DFT results

[r²SCAN+rVV10//rev-vdW-DF2] carbon-depositing step CC(O)O* → CO2* + C* on the (111) face of platinum (remark: not checked against measurements): reaction energy for separately adsorbed reactants and products = -0.71 eV
[HSE06-D3(BJ)//r²SCAN+rVV10] 4H-SiC(000-1) with every top-layer C atom bearing a single H, etch step (*Si)2CH2 → the surface without it + CH2(g) (CH2 leaving; once the site has reacted with 1 H2), 0.98 nm² slab cell (remark: r2SCAN+rVV10 missed its lab check on desorption; on the hexagonally stacked one of this polytype's two terraces): ΔE_rxn including desorption of the products = 4.83 eV
[ωB97M-V//r²SCAN+rVV10] bare (100) facet of MgO, ligand transfer O* + SOBr2 → O-SOBr* + Br*, which hands Br to a top Mg atom (originally bonded to 5 O), 1.41 nm² slab cell (remark: not checked against measurements; the ligand ends on another atom): energy change from the separated reactants to the product = -1.61 eV
[r²SCAN+rVV10] α-cristobalite SiO2(101) with 4.9 single silanols per nm², reaction O-Mn(C5H5)* + H2O + H2O → O-Mn(OH)* + CpH + H2O (co-reactant's ligand exchange; following O-H* + MnCp2 → O-Mn(C5H5)* + CpH; the grafted Mn is bonded to one O and one OH of the surface), 1.63 nm² cell (remark: not checked against measurements; a second program differs on some of this step's energies; the reference surface isn't in its lowest form; the reference surface relaxed to a lower form): energy change on going from the separated reactants to the separated products = 0.14 eV, pre-desorption reaction energy, from separated reactants to adsorbed products = -1.10 eV, total E_des of the two product gases = 1.23 eV
[optB88-vdW//rev-vdW-DF2] the reaction CH3OH* → CH3* + OH* on Ru(0001) precovered with 11.8 O per nm², 1.02 nm² cell (remark: not checked against measurements): reaction energy for separately adsorbed reactants and products = 0.47 eV
[RPBE//rev-vdW-DF2] surface step WO(CH3)Cl3* + H* → WOCl3* + CH4* on the (110) face of tungsten (remark: this method puts whole depositions too far uphill): reaction energy for separately adsorbed reactants and products = -0.89 eV
[RPBE//r²SCAN+rVV10] otherwise H-terminated Si(001)-(2×1), reaction Ga(CH3)2* + H* → GaCH3* + CH4(g) (elimination from an adsorbed fragment; the group's CH3 leaves with the other site's H, and its Ga atom bonds to that site) at neighbouring atoms of two dimers in one row (Si-Ga(CH3)2 and Si-H), A_cell = 2.36 nm² (remark: not checked against measurements): energy of reaction including desorption of the gaseous product = 0.10 eV, energy of reaction to the adsorbed products, without desorption = 0.17 eV, desorption energy of the gas-phase product = -0.06 eV
[r²SCAN+rVV10//rev-vdW-DF2] reaction CuO(iPr-amd)* → CuO* + iPr-amd* on Cu(111), iPr-amd: N,N'-diisopropylacetamidinate (remark: this method puts whole depositions too far uphill): reaction energy for separately adsorbed reactants and products = 0.83 eV
[r²SCAN+rVV10//rev-vdW-DF2] step SiF2N(CH3)2* → N(CH3)2* + SiF2* on the tetragonal polymorph of MoSi2, (110) facet, Mo/Si-terminated (remark: not checked against measurements): reaction energy for separately adsorbed reactants and products = 0.84 eV
[r²SCAN+rVV10//rev-vdW-DF2] elementary step Al(CH3)2(ads) + ZrI4(ads) → Al(CH3)2I(ads) + ZrI3(ads) on Al-terminated D0_23 ZrAl3(110) (remark: this method puts whole depositions too far uphill): reaction energy for separately adsorbed reactants and products = 0.34 eV
[r²SCAN+rVV10] LiF(100), ligand transfer F* + Si(CH3)3(OCH3) → OCH3* + SiF(CH3)3, which hands OCH3 to a top Li atom (originally bonded to 5 F), 1.18 nm² slab cell (remark: not checked against measurements; a surface atom is also pulled from its site; the product has a lower form): energy change of reaction, separated reactants to products after desorption = 2.60 eV, product desorption energy = 1.10 eV
[rev-vdW-DF2 on r²SCAN+rVV10 geometries] vitreous ZnSnO3, reaction Sn-O + H2O → Sn-OH + H-O of one molecule with one Sn-O bond, for one 2.02 Å bond chosen for a low-energy transition state, attacked Sn bonded to 5 O, leaving O bonded to 1 Zn and 2 Sn at 117° and 141° to that bond (remark: the same calculation in r2SCAN+rVV10 missed its lab check on reaction energies; a learned potential made the glass; other bonds change too; the search is unsure in glasses with a metal; the energy may include a settling of the glass): overall reaction energy from the free gas molecule and guest-free glass to the product (negative if downhill) = 0.28 eV
[r²SCAN on r²SCAN+rVV10 geometries] vitreous SrTiO3, reaction Ti-O + HF → Ti-F + H-O of one molecule with one Ti-O bond, one scissile bond (1.79 Å, chosen for a low TS), attacked Ti center bound to 5 O, leaving-group O to 2 Ti and 1 Sr at 106° and 157° to the scissile bond (remark: the same calculation in r2SCAN+rVV10 missed its lab check on reaction energies; a learned potential made the glass; other bonds change too; the search is unsure in glasses with a metal; the molecule falls apart with no barrier; the attacked bond doesn't fully break): overall reaction energy from the free gas molecule and guest-free glass to the product (negative if downhill) = -1.46 eV
[rev-vdW-DF2] the reaction CH3CH2CH2CH2* → CH3CH2CHCH2* + H* on Ir(100) (remark: not checked against measurements): reaction energy for separately adsorbed reactants and products = -0.60 eV
[rev-vdW-DF2] surface step H2* → 2 H* over the Si-terminated (112) facet of the tetragonal polymorph of WSi2 carrying 12.1 O per nm², slab cell with a surface area of 1.24 nm² (remark: not checked against measurements; the surface itself rearranges; the layer rearranges into a higher form than its reference, and a lower one may exist; may include a further rebuilding of the surface; the products may have a lower form, or attract): reaction energy for separately adsorbed reactants and products = -0.02 eV
[r²SCAN+rVV10//rev-vdW-DF2] dissociation step *CCCHC(O)CO → *CCCHCO + *CO on the (100) facet of Rh (remark: not checked against measurements): reaction energy for separately adsorbed reactants and products = -1.03 eV